First-principles data

In2Al3PSb4 (space group R3m)
functional: PW91
V/N: 31 Å³ per atom

ScHfNi4 (space group F-43m)
functional: PET-OMat-S (machine-learned potential)
V/N: 14 Å³ per atom